Simulation summary

With LAK on r²SCAN geometries, we obtain for a Ga atom (bonded to 4 O at 1.82 to 1.86 Å) in amorphous InGaZnO4 (melt-quench model no. 4, without defects) (remark: such values missed their lab check; a learned potential made the glass) a quadrupole coupling C_Q of ⁷¹Ga of -11.7 MHz. Calculations on a Ga atom (bonded to 4 O at 1.83 to 1.91 Å) in amorphous In-Ga-Zn-O (In:Ga:Zn = 2:1:2) (melt-quench model no. 1, without defects) with LAK on r²SCAN geometries (remark: such values missed their lab check; a learned potential made the glass; the sign means little, as η is near 1) yield a quadrupole coupling C_Q of ⁷¹Ga of -14.6 MHz. With DFT-r2SCAN, we obtain for a Ga atom (bonded to 4 O; 3.55 Å from the defect) at interstitial H (charge -1; as a hydroxyl; nearest metals Zn at 2.6 Å, In at 2.7 Å, In at 2.8 Å, In at 3.0 Å and Ga at 3.2 Å) in amorphous In-Ga-Zn oxide (In:Ga:Zn = 2:2:1) (remark: such values missed their lab check; a learned potential made the glass; metals trap two of the electrons, and in HSE06 such forms are almost never as stable as charge +1; includes a lasting rearrangement of the glass) a quadrupole coupling C_Q of ⁷¹Ga of 17.6 MHz and a field-gradient asymmetry η of 0.76. Calculations on a Ga atom (bonded to 5 O; 3.88 Å from the defect) at interstitial H (charge -1; as H on metal; nearest metals Ga at 1.7 Å, In at 2.0 Å, Ga at 3.1 Å, Ga at 3.2 Å and Ga at 3.2 Å) in amorphous indium-gallium oxide (1:5 In:Ga) with LAK on r²SCAN geometries (remark: such values missed their lab check; a learned potential made the glass; usually not the lowest form at this charge; includes a lasting rearrangement of the glass) yield a quadrupole coupling C_Q of ⁷¹Ga of 21.1 MHz. Calculations on a Ga atom (bonded to 4 O; 3.12 Å from the defect) at an O vacancy holding one H (charge +1; as H on metal; the missing O was bonded to 3 Ga; nearest metals Ga at 1.7 Å, Ga at 2.0 Å, Ga at 2.0 Å, Ga at 2.9 Å and Ga at 3.1 Å) in amorphous Ga2O3 with HSE06 on r²SCAN geometries (remark: such values missed their lab check; a learned potential made the glass) yield a quadrupole coupling C_Q of ⁷¹Ga of 22.6 MHz. With LAK on r²SCAN geometries, we obtain for a Ga atom (bonded to 5 O; to 6 O without the defect; 3.05 Å from the defect) at interstitial H (charge -1; as a hydroxyl; nearest metals In at 2.6 Å, In at 2.7 Å, Ga at 2.9 Å, Ga at 3.0 Å and Ga at 3.2 Å) in amorphous indium-gallium oxide (1:2 In:Ga) (remark: such values missed their lab check; a learned potential made the glass; metals trap two of the electrons, and in HSE06 such forms are almost never as stable as charge +1; includes a lasting rearrangement of the glass) a quadrupole coupling C_Q of ⁷¹Ga of 31.3 MHz. Calculations on a Ga atom (bonded to 5 O at 1.87 to 2.00 Å) (the higher in coupling of 2 such) in amorphous In-Ga-Zn oxide (In:Ga:Zn = 1:3:2) (defect-free, quenched sample 7) with DFT-r2SCAN (remark: such values missed their lab check; a learned potential made the glass) yield a quadrupole coupling C_Q of ⁷¹Ga of -7.4 MHz and a field-gradient asymmetry η of 0.75. With HSE06 on r²SCAN geometries, we obtain for a Ga atom (bonded to 4 O at 1.81 to 1.87 Å) in amorphous gallium-zinc oxide (5:1 Ga:Zn) (melt-quench model no. 1, without defects) (remark: such values missed their lab check; a learned potential made the glass; the sign means little, as η is near 1) a quadrupole coupling C_Q of ⁷¹Ga of -11.5 MHz. With HSE06 on r²SCAN geometries, we obtain for a Ga atom (bonded to 4 O at 1.83 to 1.87 Å) in amorphous In-Ga-Zn-O (In:Ga:Zn = 2:1:1) (melt-quench model no. 5, without defects) (remark: such values missed their lab check; a learned potential made the glass) a quadrupole coupling C_Q of ⁷¹Ga of 12.7 MHz.